r2SCAN meta-GGA gives Ni4Ti3 in R-3, No. 148 a density of states within about 0.4 eV of the Fermi level of 0.782 states/eV per atom.

DFT (PBEsol) predicts that the (100) facet of In4TlI5 in Immm, No. 71 (9.6 Å thick) has an electron affinity of 3.08 eV.

r2SCAN meta-GGA gives CoRb2O3 in Cmce, No. 64 (remark: not the ground state; doubtful) a volume of 19.0 Å³/atom.

r2SCAN meta-GGA gives the (11-20) facet of Ni3Pd in R-3m, No. 166 (5.1 Å thick) a net magnetic moment of 0.68 μB/atom.

r2SCAN+rVV10 gives ReZrSe4 in C2/m, No. 12 a formation energy of -0.85 eV/atom.

HSE06 hybrid DFT gives the (100) surface of CdZn4Te5 in I-4 (4.9 Å film) a mean distance to the nearest neighbour of 2.561 Å, a distance between the film's outermost nuclei of 4.311 Å and a shortest distance between two atoms of 2.498 Å.

mTASK predicts that the (100) facet of Al2Mn3B2 in Cmmm, No. 65 (5.7 Å thick) (remark: doubtful: the cells may differ in a second way, such as a distortion that only some of them made, so their differences needn't come from the stated change) has a work function of 3.71 eV.

HSE06 hybrid DFT gives Co substituting for Fe in MnFeSi2 in P4/mmm (1 in 8) a substitution energy of -1.42 eV.

r2SCAN meta-GGA predicts that the (001) surface of pyrite-type FeTe2 in Pa-3 (12.4 Å film) has a mean distance to the nearest neighbour of 2.530 Å, a distance between the film's outermost nuclei of 11.01 Å and a shortest distance between two atoms of 2.465 Å.

r2SCAN+D3(BJ) predicts that a neutral sulfur vacancy defect (site 1 of 3) in Sn5S6Se4 in P-3m1, No. 164 (45-atom supercell) has a mean outward shift of the defect site's first shell of neighbours of 0.074 Å and a largest shift of a host atom of 0.615 Å.

r2SCAN meta-GGA predicts that the (11-20) facet of AlIn2ScN4 in R3m, No. 160 (6.3 Å thick) has an electron affinity of 4.59 eV.

PBEsol+DMFT predicts that the (110) surface of Mn2Au3Al in P4mm (4.8 Å film) has a largest lasting moment of a d shell in the paramagnet of 4.008 μB and a largest instantaneous moment of a d shell of 4.076 μB.